Simulation summary

formula & case & theory & remark & result \\
\hline
gas-phase dissociative electron attachment e⁻ + InMe(dmp) → InMe⁻ + dmp & dmp: 3-dimethylaminopropyl & PBE0-D3(BJ)//ωB97X-D3(BJ) & not checked against measurements & thermochemical threshold at 0 K 1.27 eV \\
gas-phase ion-pair formation e⁻ + ZnCl(OMe) → ZnCl⁻ + OCH3⁺ (rearranged) + e⁻ & - & B2GP-PLYP-D3(BJ)//ωB97X-D3(BJ) & not checked against measurements & thermochemical threshold at 0 K 8.56 eV \\
Ru(0001), with a quarter layer of O in hcp hollows (2×2) & C atom (bonded to 2 H and 2 C) of intact adsorbed EtCOOH, coverage 0.99 per nm² & RPBE ΔSCF on r2SCAN+rVV10 geometries & not checked against measurements; the hole is probably overscreened in this small cell & core-level C 1s binding-energy shift (relative to C bonded to 2 H and 2 C in gaseous EtCOOH, after adding the adsorbate-free surface's work function) -0.64 eV \\
(011) crystal face of the monoclinic P21/c polymorph of ZrO$_{2}$ & with water at a chemical potential of -1.5 eV from a free molecule's energy at 0 K, lowest termination found & r2SCAN+rVV10 & this method missed its lab check & surface energy 1.50 J/m² \\